Computed values

Compound  Symmetry  Case  Functional  Remark  Magnetic moment [μ_B/atom]
MoCrSb4  No. 8  +2.4% equibiaxial strain in (001), other strain components zero  r²SCAN  -  0.0
HfTiCoIn  No. 99  uniaxial [110] strain of -2%  GGA-PBEsol  doubtful  0.2
SmZn2Ge2  I4/mmm  -  r²SCAN  -  1.2
Co3CuN  No. 221  -  r²SCAN  -  1.0
CmPd3  Pm-3m  -1.5% uniaxial strain along [110]  HSE  -  0.0
BaIrPtO6  No. 149  +1% (0001) biaxial strain  HSE  -  0.3
TiVO4  No. 119  -1.5% (001) biaxial strain  GGA-PBEsol  -  0.2
PdFeCl4  No. 82  all spins aligned parallel  sX-LDA  -  0.7
Ba2RuFeO6  No. 123  P4/mmm atomic arrangement with 67% mixed pairs  GGA-PBEsol  -  0.4
VFe3PtNi  Pmm2  at 2.5 GPa  GGA-PBEsol  doubtful  1.0
W2MoNi  No. 225  lattice fixed to that of Ti2MoNi  r²SCAN  -  0.0
YFeB  No. 129  P = 4 GPa  r²SCAN+SOC  -  0.4
Ni2Co4Al3  No. 164  -  vdW-DF-cx+SOC  -  0.5
Ti2CoPt2CuAl2  No. 115  under +3% shear between [001] and [100]  GGA-PBEsol  not the ground state  0.2
RhCo3Ni2Ga6  No. 139  +3% equibiaxial strain in (110), other strain components zero  GGA-PBEsol  -  0.1
MoVPt2S8  P2  on the lattice of MoVPt2Se8  r²SCAN+rVV10  -  0.1
Ni3Au4  No. 139  uniaxial [100] strain of -2.4%  GGA-PBEsol  -  0.1
NpPt  No. 63  -  HSE  -  2.1
LaMnGe  No. 129  -  GGA-PBEsol  -  0.6
Mg3MnO4  Pmmm  -  SCAN+rVV10  -  0.0
Ba2CoPtN  No. 123  P = 4 GPa  HISS  -  0.0
FePtNi14  No. 38  -1.5% (100) biaxial strain  r²SCAN  -  0.9
Ni3Co3Ga2  No. 47  +3.6% equibiaxial strain in (001), other strain components zero  GGA-PBEsol  -  0.6
MnTiVO4  Cm  +1.6% biaxial strain in the (010) plane  HSE  -  0.4